First-principles data

## a-InGaZnO4 (low density, 4.75 g/cc), In atom (with a share of the trapped electrons; neighbours O at 2.12, 2.17 and 2.22 Å; H at 2.22 Å; nearest metal In at 2.92 Å; 1.65 Å from the defect) at an O vacancy holding one H (charge -1; as H on metal; the missing O was bonded to 3 In; nearest metals In at 1.7 Å, In at 1.7 Å, In at 2.2 Å, Zn at 3.1 Å and Zn at 3.3 Å)
r²SCAN results
remark: not checked against measurements; a learned potential made the glass; it may ionize in a larger cell; metals trap two of the electrons, and in HSE06 such forms are almost never as stable as charge +1; without the cell's charged background, about 0.2 eV higher per unit of positive charge; with the core hole its sign may differ
initial-state In 1s binding-energy shift (relative to its element's mean in the defect-free film): -0.13 eV
initial-state In 1s binding-energy shift (relative to the same atom without the defect): 0.27 eV

## a-GaZnO (Ga:Zn = 1:5), Zn atom (bonded to 4 O at 2.00 to 2.18 Å), defect-free, quenched sample 7
r2SCAN with semicore states results
remark: such values missed their lab check; a learned potential made the glass
quadrupole coupling C_Q of ⁶⁷Zn: 29.0 MHz

## hydroxylated bixbyite In2O3(111) surface with 3.4 bridging OH groups per nm², surface In atom (bonded to 5 O, and to N of the adsorbate; 1.1 Å below the adsorbate-free surface's top heavy atom; one of 2 alike) beside the adsorbed product of the step O-H* + Sn(NMe2)4 → O-Sn(NMe2)3* + HNMe2, coverage 0.56 per nm²
HSE06 ΔSCF on r2SCAN+rVV10 geometries results
remark: its lab check passed, but had no case like this; its calibration, in a metal, may not carry over; the product may have lower forms
core-level In 3d5/2 binding energy (from the vacuum level of the adsorbate-free surface, calibrated to one measured line): 448.18 eV

## HF2⁻-mediated Si–O bond scission in the SiO2 model cluster Si(OSiH3)F2-OSiH3 in water, 6 further explicit waters, etchant at 1 mol/L, associative path
LC-ωPBE-D3(BJ)/SMD//B3LYP-D4 results
remark: this method missed its lab check
Gibbs energy barrier at 25 °C (largest rise from the reactants or any minimum reached first): 37.2 kJ/mol
log10 of the Eyring rate per bond in s⁻¹ (25 °C, 1 mol/L of etchant): 6.3

## outward nitrogen transport at the MoSi2(112) surface (tetragonal phase, Si termination), 1.2 N atoms/nm², from its most stable site 2.15 to 4.3 Å deep to that up to 2.15 Å deep
r2SCAN+rVV10 on rescaled rev-vdW-DF2 geometries results
remark: not checked against measurements; not the effective barrier, as the route passes a lower minimum that would trap the atom
energy of the saddle point relative to the starting site (without zero-point energy): 0.35 eV

## amorphous Ga-Zn oxide (Ga:Zn = 1:1), O atom (neighbours Ga at 1.93 Å (which has 4 O), Zn at 1.99 Å (4 O), Ga at 2.06 Å (3 O), Ga at 2.19 Å (5 O); 3.43 Å from the defect) at an O vacancy holding one H (charge 0; as H on metal; the missing O was bonded to 2 Ga and 1 Zn; nearest metals Ga at 1.8 Å, Ga at 1.8 Å, Ga at 3.5 Å, Zn at 3.6 Å and Zn at 3.6 Å)
r²SCAN results
remark: not checked against measurements; a learned potential made the glass; this form is never the stable one in HSE06
isotropic ¹⁷O hyperfine coupling: -112 MHz
principal ¹⁷O hyperfine value (smallest in size): -97.0 MHz
principal ¹⁷O hyperfine value (middle in size): -98.0 MHz
principal ¹⁷O hyperfine value (largest in size): -141 MHz

## polar orthorhombic ZrO2 (space group 29) with cation-site Er at 6.25% and compensating O vacancies on 1.56% of the O sublattice, (001) film at 0% biaxial strain, one quasi-random Zr30Er2O63 cell, uniform polarization reversal with oxygen crossing the cation planes, through Pbcm
LDA results
remark: not checked against measurements
switching barrier: 137.5 meV per formula unit
energy of the reversed state relative to the start, with the dopants left in place: 2.0 meV per formula unit
spontaneous polarization (half the charge switched along c): 66.6 μC/cm²

## wurtzite BeO [P63mc], vacancy of Be next to a vacancy of Be, in its lowest form at each charge
HSEsol results
remark: the spin is unsure; not checked against measurements
lowest principal value of the elastic dipole (positive if it expands the crystal) (charge -1, Fermi level at the valence band top): 1.4 eV
middle principal value of the elastic dipole (positive if it expands the crystal) (charge -1, Fermi level at the valence band top): 8.7 eV
highest principal value of the elastic dipole (positive if it expands the crystal) (charge -1, Fermi level at the valence band top): 9.6 eV